{"formula": "Ti₃BBi", "sg": "Cmcm, No. 63", "xc": "r2SCAN", "L*": 76, "a* (CIELAB colour)": -2, "colour coordinate b*": 4, "CIELAB chroma C*": 5}
{"formula": "Y₃Pt₄Al₇", "sg": "C2/m, No. 12", "xc": "r2SCAN", "L*": 81, "a* (CIELAB colour)": -1, "colour coordinate b*": 7, "CIELAB chroma C*": 7}
{"formula": "Ti₅Zn₂Ga₅", "sg": "C2/m, No. 12", "xc": "r2SCAN", "L*": 76, "a* (CIELAB colour)": 0.00, "colour coordinate b*": 5, "CIELAB chroma C*": 5}
{"formula": "Sc₄RhAl₃", "sg": "P4/mmm, No. 123", "xc": "r2SCAN", "L*": 81, "a* (CIELAB colour)": -1, "colour coordinate b*": 7, "CIELAB chroma C*": 8}
{"formula": "V₂NiCu", "sg": "P4/mmm, No. 123", "xc": "r2SCAN", "L*": 78, "a* (CIELAB colour)": 5, "colour coordinate b*": -4, "CIELAB chroma C*": 6}
{"formula": "CoRh2Al8", "sg": "Immm", "xc": "r2SCAN", "L*": 74, "a* (CIELAB colour)": 1, "colour coordinate b*": -3, "CIELAB chroma C*": 3}
{"formula": "HoPd₂Si", "sg": "Pnma, No. 62", "xc": "r2SCAN", "L*": 78, "a* (CIELAB colour)": -1, "colour coordinate b*": 6, "CIELAB chroma C*": 6}
{"formula": "CaFeBN", "sg": "P4/nmm, No. 129", "xc": "r2SCAN", "L*": 66, "a* (CIELAB colour)": -3, "colour coordinate b*": 5, "CIELAB chroma C*": 6}
{"formula": "LaInGe", "sg": "P3m1", "xc": "r2SCAN", "L*": 75, "a* (CIELAB colour)": 0.00, "colour coordinate b*": -1, "CIELAB chroma C*": 1}
{"formula": "Mo₂Fe₃Ge", "sg": "R3̄m, No. 166", "xc": "r2SCAN", "L*": 80, "a* (CIELAB colour)": 0.00, "colour coordinate b*": 1, "CIELAB chroma C*": 1}
{"formula": "Au4Zn3", "sg": "Im-3m", "xc": "r2SCAN", "L*": 95, "a* (CIELAB colour)": -3, "colour coordinate b*": 6, "CIELAB chroma C*": 6}
{"formula": "BaZn₂Ga₂", "sg": "I4/mmm, No. 139", "xc": "r2SCAN", "L*": 79, "a* (CIELAB colour)": 3, "colour coordinate b*": 4, "CIELAB chroma C*": 5}
{"formula": "CaNiCu2", "sg": "R-3m", "xc": "r2SCAN", "L*": 79, "a* (CIELAB colour)": 0.00, "colour coordinate b*": 1, "CIELAB chroma C*": 1}
{"formula": "Mg₃Co₂P₂", "sg": "Cmcm, No. 63", "xc": "r2SCAN", "L*": 72, "a* (CIELAB colour)": 3, "colour coordinate b*": 8, "CIELAB chroma C*": 8}
{"formula": "Sc₂CrC₃", "sg": "Pbam, No. 55", "xc": "r2SCAN", "L*": 69, "a* (CIELAB colour)": 1, "colour coordinate b*": 6, "CIELAB chroma C*": 6}
{"formula": "Ta₅Mo₄Zn", "sg": "P4/mmm, No. 123", "xc": "r2SCAN", "L*": 79, "a* (CIELAB colour)": 1, "colour coordinate b*": 4, "CIELAB chroma C*": 4}
{"formula": "PdAuGe₂", "sg": "P2₁/m, No. 11", "xc": "r2SCAN", "L*": 85, "a* (CIELAB colour)": 0.00, "colour coordinate b*": 3, "CIELAB chroma C*": 3}
{"formula": "Ba₂RhAu", "sg": "Amm2, No. 38", "xc": "r2SCAN", "L*": 76, "a* (CIELAB colour)": 0.00, "colour coordinate b*": 0.00, "CIELAB chroma C*": 0.00}
{"formula": "B2 TmAu", "xc": "r2SCAN", "L*": 73, "a* (CIELAB colour)": 13, "colour coordinate b*": 15, "CIELAB chroma C*": 20}
{"formula": "Pd₄Ag₃Au", "sg": "I4/mmm, No. 139", "xc": "r2SCAN", "L*": 79, "a* (CIELAB colour)": 1, "colour coordinate b*": 4, "CIELAB chroma C*": 5}
{"formula": "CoTaTe₅", "sg": "Cmcm, No. 63", "xc": "r²SCAN+rVV10", "L*": 71, "a* (CIELAB colour)": 2, "colour coordinate b*": 2, "CIELAB chroma C*": 3}
{"formula": "Sc₂GaP", "sg": "Cmcm, No. 63", "xc": "r2SCAN", "L*": 74, "a* (CIELAB colour)": 0.00, "colour coordinate b*": 0.00, "CIELAB chroma C*": 0.00}
{"formula": "BaMgSn₃", "sg": "I4mm, No. 107", "xc": "r2SCAN", "L*": 79, "a* (CIELAB colour)": -2, "colour coordinate b*": -3, "CIELAB chroma C*": 4}
{"formula": "Ca2ZnGa3", "sg": "Cm", "xc": "r2SCAN", "L*": 80, "a* (CIELAB colour)": -3, "colour coordinate b*": -3, "CIELAB chroma C*": 4}
{"formula": "LaPd₇Bi₂", "sg": "I4/mmm, No. 139", "xc": "r2SCAN", "L*": 78, "a* (CIELAB colour)": 1, "colour coordinate b*": 1, "CIELAB chroma C*": 2}
{"formula": "ScZrRuAl", "sg": "P4mm, No. 99", "xc": "r2SCAN", "L*": 81, "a* (CIELAB colour)": -2, "colour coordinate b*": 2, "CIELAB chroma C*": 3}
{"formula": "Rb₂In₇Bi", "sg": "P4̄m2, No. 115", "xc": "r2SCAN", "L*": 79, "a* (CIELAB colour)": 3, "colour coordinate b*": 3, "CIELAB chroma C*": 4}
{"formula": "Pd₆ZnAl", "sg": "P4/mmm, No. 123", "xc": "r2SCAN", "L*": 85, "a* (CIELAB colour)": -4, "colour coordinate b*": 3, "CIELAB chroma C*": 5}
{"formula": "La₂Zn₃Al₆", "sg": "P6̄2m, No. 189", "xc": "r2SCAN", "L*": 83, "a* (CIELAB colour)": 2, "colour coordinate b*": -1, "CIELAB chroma C*": 2}
{"formula": "Y₃PdPt₂Sn₃", "sg": "P6̄2m, No. 189", "xc": "r2SCAN", "L*": 76, "a* (CIELAB colour)": 7, "colour coordinate b*": 7, "CIELAB chroma C*": 10}
{"formula": "MgNi₂Cu", "sg": "I4/mmm, No. 139", "xc": "r2SCAN", "L*": 79, "a* (CIELAB colour)": 1, "colour coordinate b*": 4, "CIELAB chroma C*": 4}
{"formula": "Sr2Au2Sb", "sg": "C2/m", "xc": "r²SCAN+rVV10", "L*": 71, "a* (CIELAB colour)": 1, "colour coordinate b*": -4, "CIELAB chroma C*": 4}